Q: What does DFT-HSE06 give for Co substituting for Zn in Cu2ZnGeTe4 (I-4) (1 in 4)?
A: The calculated largest E_g near the Fermi energy is 0.506 eV, the calculated E_gap (HOMO-LUMO) is 0.506 eV, the cell spin magnetic moment is 3 Bohr magnetons and the largest single-site spin moment (m_max) is 2.437 Bohr magnetons.